Simulation summary

- RhPdZn₂ in Fm3̄m: r2SCAN net magnetic moment μ 0.00 μB per atom
- Zr₃O₂ in Cm: r2SCAN net magnetic moment μ 0.00 μB per atom
- Au₂Si₃Bi in Pmma: r2SCAN net magnetic moment μ 0.00 μB per atom
- Cr₂Mo₂Te₅ in P1̄: r2SCAN+rVV10 (remark: the magnetic order is undecided) net magnetic moment μ 0.75 μB per atom
- La3Rh2Pt in P6322: r2SCAN net magnetic moment μ 0.00 μB per atom
- Fe₆WO₁₂ in R3̄: r2SCAN net magnetic moment μ 0.00 μB per atom
- HfGe2N4 in Pnma: r2SCAN net magnetic moment μ 0.00 μB per atom
- Li₃Fe₂O₅ in P1̄: r2SCAN+U net magnetic moment μ 0.00 μB per atom
- K₂CaCdSb₂ in Pmc2₁: r2SCAN+rVV10 net magnetic moment μ 0.00 μB per atom
- Cu₃SiO₃ in P1: r2SCAN net magnetic moment μ 0.00 μB per atom
- Ca2Y3Co5C5 in Pmmm: r2SCAN net magnetic moment μ 0.00 μB per atom
- Ba₃Ca₂O₅ in Cm: r2SCAN net magnetic moment μ 0.00 μB per atom
- Zn₂GaO₃(NO₃) in P2₁/c: r2SCAN+rVV10 net magnetic moment μ 0.00 μB per atom
- LiGaTe2 in Pna21: HSE06 net magnetic moment μ 0.00 μB per atom
- RhSCl in P3m1: r2SCAN net magnetic moment μ 0.00 μB per atom
- Ca₂ZrS₄ in Cmmm: r2SCAN+rVV10 net magnetic moment μ 0.00 μB per atom